Simulation summary

[HISS] an O vacancy near the interface of amorphous Al2O3 on bixbyite In2O3(001), 4.0 Å into the amorphous Al2O3 from interface 1, at a site bonded to 3 Al (remark: one site in one model; one charge is only metastable; includes a wider rearrangement of the stack; not converged with the cell's size; a lower structure may be missing; the same calculation in HSE06 missed its lab check): ε(+2/+1) − E_VBM of bixbyite In2O3 = 4.87 eV, ε(+2/0) − E_VBM of bixbyite In2O3 = 4.31 eV